First-principles data

## initially bare Nb(110), after adsorbing 3.3 S per nm², 0.92 nm² cell
r2SCAN+rVV10 results
remark: this method missed its lab check on level shifts
E$_{vac}$ − E$_F$: 4.95 eV
work function change relative to the unmodified surface: 0.26 eV

## ZrSi$_2$ (zirconium disilicide) (space group Cmcm), free-standing [001] NW (diameter 0.59 nm), wire stoichiometry Zr$_2$Si$_4$, 6 atoms in the 1D unit cell
RPBE on rescaled r2SCAN geometries results
remark: this method missed its lab check on elements' work functions
electron work function: 4.04 eV

## Br-covered Al(100) at a coverage of 6.3 Br atoms/nm², starting from the clean surface, 1.27 nm² surface cell
RPBE//r2SCAN+rVV10 results
remark: a rebuilt layer, which a real surface needn't reach; r2SCAN+rVV10 missed its lab check on level shifts
E$_{vac}$ − E$_F$: 5.38 eV
work function change relative to the unmodified surface: 1.14 eV

## Os2Al3 (space group I4/mmm), free-standing 1.34 nm diameter [100] nanowire, 32 atoms per repeat, as Al19Os13
PBEsol on rescaled r2SCAN geometries results
remark: this method missed its lab check on elements' work functions
electron work function: 4.39 eV

## adlayer of CN on the Al-terminated (100) surface of NiAl, surface cell area 1.0 nm²
rev-vdW-DF2 results
remark: the surface itself rearranges; at best metastable in rev-vdW-DF2
work function at a coverage of 10.0 per nm²: 7.45 eV
average Bader charge per adsorbate at a coverage of 10.0 nm⁻²: -1.00 e
work function at a coverage of 12.1 per nm²: 8.28 eV
average Bader charge per adsorbate at a coverage of 12.1 nm⁻²: -0.94 e

## an adlayer of CH3O on Rh(100), 1.16 nm² cell
rev-vdW-DF2 results
work function at a coverage of 0.9 per nm²: 5.01 eV
average Bader charge per adsorbate at a coverage of 0.9 nm⁻²: -0.41 e
work function at a coverage of 2.6 per nm²: 4.48 eV
average Bader charge per adsorbate at a coverage of 2.6 nm⁻²: -0.41 e
work function at a coverage of 4.3 per nm²: 4.15 eV
average Bader charge per adsorbate at a coverage of 4.3 nm⁻²: -0.44 e

## an adlayer of Me-amd on Al-terminated Ni2Al3(10-11), 1.93 nm² cell, Me-amd: N,N'-dimethylacetamidinate
rev-vdW-DF2 results
remark: a forced packing, past saturation
work function at a coverage of 4.1 per nm²: 1.69 eV
average Bader charge per adsorbate at a coverage of 4.1 nm⁻²: -1.01 e